Simulation summary

## clean Ir(111) surface, reaction HfCp(NMe2)3 → Hf(NMe2)3* + C5H5* (HfCp(NMe2)3 = (cyclopentadienyl)tris(dimethylamido)hafnium), 1.02 nm² cell, gas at 10 Pa
transition-state theory on rev-vdW-DF2//r2SCAN+rVV10 results
remark: this method missed its lab check on sticking probabilities; crowded by its periodic images; the adsorbed molecule has a nearly broken bond; the product can fall back, so it assumes a further step that takes 1 s; with estimated vibrations
log10 of the net rate per site in s⁻¹, ignoring competing reactions (150 °C): -7.0
log10 of the net rate per site in s⁻¹, ignoring competing reactions (250 °C): -3.9
log10 of the net rate per site in s⁻¹, ignoring competing reactions (350 °C): -3.5
log10 of the net rate per site in s⁻¹, ignoring competing reactions (450 °C): -3.2

## clean W(110) surface, reaction Hf(NMe2)4 → Hf(NMe2)3* + NMe2* (Hf(NMe2)4 = tetrakis(dimethylamido)hafnium) at a full inhibitor layer of aniline (bound by aniline → C6H6N* + ½ H2; 2.7 per nm²), 1.48 nm² cell, gas at 10 Pa
transition-state theory on r2SCAN+rVV10 results
remark: not checked against measurements; the inhibitors move aside, over an unknown barrier; with estimated vibrations
log10 of the prefactor of the reaction from the adsorbed state in s⁻¹ (250 °C): 8.2
log10 of the rate constant of the reaction from the adsorbed state in s⁻¹ (250 °C): -5.6

## TiN(100) (clean surface), tricarbonyl(trimethylenemethane)ruthenium adsorbed on a full inhibitor layer of isopropanol (bound by iPrOH → C3H7O* + ½ H2; 5.0 per nm²), less one molecule per cell,, 1.78 nm² cell
rev-vdW-DF2//r2SCAN+rVV10 results
remark: not checked against measurements; its electronic state is in doubt
molecular adsorption energy (negative if bound): -0.47 eV

## hydroxylated m-ZrO2(-111) slab carrying 4.5 bridging OH per nm², reaction [C4H10O3P]H* + Hf(NMe2)4 → [C4H10O3P]Hf(NMe2)3* + HNMe2 (Hf(NMe2)4 = tetrakis(dimethylamido)hafnium) at a full inhibitor layer of butylphosphonic acid (bound by BuPO3H2 + OH* → PC4H10O3* + H2O; 4.5 per nm²), less one molecule per cell,, 1.33 nm² cell, gas at 10 Pa
transition-state theory on r2SCAN+rVV10 results
remark: not checked against measurements; the reference layer relaxed to a lower form; the top may be a constrained point on the way into the layer; with estimated vibrations
Arrhenius activation energy of the reaction from the adsorbed state (250 °C): 0.05 eV
log10 of the prefactor of the reaction from the adsorbed state in s⁻¹ (250 °C): 11.1
log10 of the rate constant of the reaction from the adsorbed state in s⁻¹ (250 °C): 10.6
log10 of the reaction probability per collision (250 °C): -1.6

## clean Cu(111) surface, bis(ethylcyclopentadienyl)ruthenium adsorbed on a full inhibitor layer of isopropanol (bound by iPrOH → C3H7O* + ½ H2; 3.4 per nm²), 1.48 nm² cell
transition-state theory on optB88-vdW//r2SCAN+rVV10 results
remark: not checked against measurements; with estimated vibrations
log10 of the rate constant of molecular desorption in s⁻¹ (150 °C): 10.2
log10 of the rate constant of molecular desorption in s⁻¹ (250 °C): 11.7
log10 of the rate constant of molecular desorption in s⁻¹ (350 °C): 12.7

## clean Ru(0001) surface, reaction Hf(MeCp)2Me2 → C14H19Hf* + H* (by C-H scission; Hf(MeCp)2Me2 = dimethylbis(methylcyclopentadienyl)hafnium), 1.57 nm² cell
rev-vdW-DF2//r2SCAN+rVV10 results
remark: r2SCAN+rVV10 missed its lab check on barriers; a higher saddle may lie on the way; a lower path may exist; the adsorbed molecule has a nearly broken bond
activation barrier (from the adsorbed state): 0.33 eV

## OH-covered m-HfO2(-111) (terminal hydroxyls: 2.3 nm⁻², bridging hydroxyls: 2.3 nm⁻²), reaction [C4H9S]* + MoO2Cl2 → Cl* + [C4H9S]MoO2Cl at a full inhibitor layer of butanethiol (bound by BuSH + OH* → C4H9S* + H2O; 3.8 per nm²), 1.31 nm² cell
r2SCAN+rVV10 results
remark: not checked against measurements; in the adsorbed product the ligand only bridges to the surface
reaction energy (from the separated reactants to the adsorbed products): -1.30 eV

## OH-terminated amorphous SiO2 (4.1 OH nm⁻²), (cyclopentadienyl)tris(dimethylamido)hafnium adsorbed on a full inhibitor layer of (dimethylamino)dimethyl(octyl)silane (bound by SiMe2(nOct)(NMe2) + H* → SiC10H23* + C2H7N; 2.8 per nm²), less one molecule per cell,, 1.45 nm² cell, gas at 10 Pa
transition-state theory on HSE06-D3(BJ)//r2SCAN+rVV10 results
remark: not checked against measurements; a better pose may have been missed; one patch of a glass that a learned potential made; the reference layer relaxed to a lower form; the slab has a lower form; with estimated vibrations
log10 of the equilibrium fractional coverage by the intact molecule, ignoring reactions (250 °C): -7.5

## (0001) face of 4H-SiC with a single hydrogen atom on every outermost silicon, reaction Si-H* + Ru(PhEt)(Et-chd) → Si-Ru(Et-chd)(PhEt·H)* (Ru(PhEt)(Et-chd) = (1-ethyl-1,4-cyclohexadiene)(ethylbenzene)ruthenium), 0.98 nm² cell
r2SCAN+rVV10 results
remark: on the hexagonally stacked one of this polytype's two terraces
Bader charge of the reacting Si atom at the transition state: 2.17 e
Bader charge of the reacting H atom at the transition state: -0.03 e
Bader charge of the reacting Ru atom at the transition state: 0.23 e
Bader charge of the reacting C atom at the transition state: -0.09 e

## β-Si3N4(0001) with 6.0 Cl and 6.0 NH per nm², reaction Ru(dmbd)(CO)3 → Ru(dmbd)(CO)2* + CO (Ru(dmbd)(CO)3 = tricarbonyl(2,3-dimethylbutadiene)ruthenium), 1.50 nm² cell, gas at 10 Pa
transition-state theory on r2SCAN+rVV10 results
remark: this method missed its lab check on sticking probabilities
Arrhenius activation energy of the reaction from the adsorbed state (250 °C): 1.66 eV
log10 of the prefactor of the reaction from the adsorbed state in s⁻¹ (250 °C): 13.6
log10 of the rate constant of the reaction from the adsorbed state in s⁻¹ (250 °C): -2.3
log10 of the reverse rate constant in s⁻¹ (250 °C): 10.9
log10 of the reaction probability per collision (250 °C): -16.6

## disordered RuO2/Ru(0001) with 3.8 OH nm⁻², a stand-in for ruthenium's native oxide, reaction O-H* + Hf(NMe2)4 → O-Hf(NMe2)3* + HNMe2 (Hf(NMe2)4 = tetrakis(dimethylamido)hafnium) at a full inhibitor layer of pyridine (bound by pyridine → pyridine*; 1.9 per nm²), less one molecule per cell,, 1.57 nm² cell
optB88-vdW//r2SCAN+rVV10 results
remark: not checked against measurements; from a constrained structure, not a true saddle; its electronic state is in doubt; one patch of a glass that a learned potential made
transition-state energy (relative to the separated reactants): -2.92 eV
shift of the transition-state energy by the inhibitor (inhibited less uninhibited surface, each at its best site): 0.30 eV

## amorphous Si2N2O substrate exposing 1.7 NH2, 3.4 OH and 3.4 NH sites per square nanometer, reaction O-[C3H9Si]* + Hf(NMe2)4 → O-Hf(NMe2)3* + [C3H9Si]NMe2 (Hf(NMe2)4 = tetrakis(dimethylamido)hafnium) at a full inhibitor layer of (dimethylamino)trimethylsilane (bound by SiMe3(NMe2) + H* → SiC3H9* + C2H7N; 2.5 per nm²), 1.18 nm² cell
r2SCAN+rVV10 results
remark: an unconfirmed saddle; one patch of a glass that a learned potential made; the slab has a lower form
Bader charge of the reacting O atom at the transition state: -1.68 e
Bader charge of the reacting Si atom at the transition state: 2.96 e
Bader charge of the reacting Hf atom at the transition state: 2.40 e
Bader charge of the reacting N atom at the transition state: -1.23 e

## OH-terminated amorphous TiO2 (4.1 OH nm⁻²), reaction Ru(acac)2(CO)2 → Ru(acac)(CO)2* + acac* (Ru(acac)2(CO)2 = bis(acetylacetonato)dicarbonylruthenium), 1.46 nm² cell
rev-vdW-DF2//r2SCAN+rVV10 results
remark: r2SCAN+rVV10 missed its lab check on barriers; one patch of a glass that a learned potential made; the saddle may be that of another motion
transition-state energy (relative to the separated reactants): -0.30 eV
largest barrier from a minimum on the path itself: 0.87 eV

## OH-terminated amorphous Ta2O5 (4.7 OH nm⁻²), H2O adsorbed on a full inhibitor layer of ethanol (bound by EtOH + OH* → C2H5O* + H2O; 4.7 per nm²), 1.27 nm² cell, gas at 10 Pa
transition-state theory on ωB97M-V//r2SCAN+rVV10 results
remark: r2SCAN+rVV10 missed its lab check on layers' densities and losses; one patch of a glass that a learned potential made; the slab has a lower form
log10 of the equilibrium fractional coverage by the intact molecule, ignoring reactions (250 °C): -6.3

## Si(100)-2×1:H, with a single H on every dimer atom, reaction Si-H* + Hf(OiPr)4 → Si-OiPr* + HfH(OiPr)3 (Hf(OiPr)4 = tetraisopropoxohafnium), 2.36 nm² cell, gas at 10 Pa
transition-state theory on ωB97M-V//r2SCAN+rVV10 results
remark: not checked against measurements
Arrhenius activation energy of desorption of the gaseous product (250 °C): 1.17 eV
log10 of the rate constant of desorption of the gaseous product in s⁻¹ (250 °C): 8.4

## Cu2O(100) with 5.6 bridging OH per nm² (a model of copper's native oxide), H2O adsorbed on a full inhibitor layer of ethanol (bound by EtOH + OH* → C2H5O* + H2O; 5.6 per nm²), 1.43 nm² cell, gas at 10 Pa
transition-state theory on r2SCAN+rVV10 results
remark: this method missed its lab check on layers' densities and losses
log10 of the equilibrium fractional coverage by the intact molecule, ignoring reactions (250 °C): -9.6

## OH-terminated amorphous Al2O3 (7.2 OH nm⁻²), reaction [C5H7O2]* + Hf(NMe2)4 → NMe2* + [C5H7O2]Hf(NMe2)3* (Hf(NMe2)4 = tetrakis(dimethylamido)hafnium) at a full inhibitor layer of acetylacetone (enol) (bound by Hacac + OH* → C5H7O2* + H2O; 3.6 per nm²), 1.11 nm² cell, gas at 10 Pa
transition-state theory on HSE06-D3(BJ)//r2SCAN+rVV10 results
remark: not checked against measurements; from a constrained structure, not a true saddle; one patch of a glass that a learned potential made; the slab has a lower form; the top may be a constrained point on the way into the layer; with estimated vibrations
log10 of the rate constant of the reaction from the adsorbed state in s⁻¹ (250 °C): -10.9

## Si0.5Ge0.5(100), with OH on each dimer's Si and H on its Ge, on alternate sides of the row, reaction O-H* + HfCl4 → O-HfCl3* + HCl, 1.22 nm² cell
HSE06-D3(BJ)//r2SCAN+rVV10 results
remark: not checked against measurements; one random arrangement of the alloy
reaction energy (from the separated reactants to the adsorbed products): -0.99 eV
reaction energy (from the separated reactants to the separated products): -0.53 eV
desorption energy of the gaseous product: 0.46 eV

## clean Co(0001) surface, reaction HfCl4 → HfCl3* + Cl* at a full inhibitor layer of trimethoxy(propyl)silane (bound by Si(nPr)(OMe)3 → SiC6H15O3* + ½ H2; 1.4 per nm²), less one molecule per cell,, 1.47 nm² cell
optB88-vdW//r2SCAN+rVV10 results
remark: not checked against measurements
reaction energy (from the separated reactants to the adsorbed products): -2.07 eV

## bare Mo(110), reaction MoCl5 → MoCl4* + Cl* at a full inhibitor layer of phenylphosphonic acid (bound by PhPO3H2 → PC6H6O3* + ½ H2; 2.0 per nm²), 1.54 nm² cell, gas at 10 Pa
transition-state theory on r2SCAN+rVV10 results
remark: not checked against measurements; each molecule is taken to wait as the bound ion; from a constrained structure, not a true saddle; the inhibitors move aside, over an unknown barrier; with estimated vibrations
log10 of the reaction probability per collision (400 °C): 0.0

## clean Pt(111) surface, tetrakis(dimethylamido)hafnium adsorbed on a full inhibitor layer of butylphosphonic acid (bound by BuPO3H2 → PC4H10O3* + ½ H2; 4.8 per nm²), less one molecule per cell,, 1.67 nm² cell
rev-vdW-DF2//r2SCAN+rVV10 results
remark: not checked against measurements; the reference layer relaxed to a lower form
molecular adsorption energy (negative if bound): -1.19 eV

## bare cubic TaN(100), distorted, reaction MoO2(acac)2 → C10H13MoO6* + H* (by C-H scission, with the H going to the surface's N; MoO2(acac)2 = bis(acetylacetonato)dioxomolybdenum), 1.54 nm² cell
RPBE//r2SCAN+rVV10 results
remark: not checked against measurements; a structure isn't fully relaxed; its electronic state is in doubt; other bonds change too; the ideal slab's distortion is peculiar to this cell
reaction energy (from the separated reactants to the adsorbed products): -3.12 eV

## amorphous MoO3 slab with a surface OH density of 4.1 per nm², modeling the native oxide on molybdenum, tetrakis(dimethylamido)hafnium adsorbed on a full inhibitor layer of pyridine (bound by pyridine → C5H4N* + H*; 2.0 per nm²), less one molecule per cell,, 1.46 nm² cell
optB88-vdW//r2SCAN+rVV10 results
remark: not checked against measurements; one patch of a glass that a learned potential made
molecular adsorption energy (negative if bound): -1.52 eV

## hydroxylated h-La2O3(0001) with 10.0 OH nm⁻², reaction [C4H9S]* + Ru(EtCp)2 → EtCp* + [C4H9S]Ru(EtCp) (Ru(EtCp)2 = bis(ethylcyclopentadienyl)ruthenium) at a full inhibitor layer of butanethiol (bound by BuSH + OH* → C4H9S* + H2O; 5.8 per nm²), less one molecule per cell,, 1.20 nm² cell, gas at 10 Pa
transition-state theory on HSE06-D3(BJ)//r2SCAN+rVV10 results
remark: not checked against measurements; from a constrained structure, not a true saddle; other bonds change too; the final products' energy is unknown; the slab has a lower form; the surface has many forms, and lower ones may exist; with estimated vibrations
log10 of the net rate per site in s⁻¹, ignoring competing reactions (150 °C): -68.4
log10 of the net rate per site in s⁻¹, ignoring competing reactions (250 °C): -55.7
log10 of the net rate per site in s⁻¹, ignoring competing reactions (350 °C): -47.0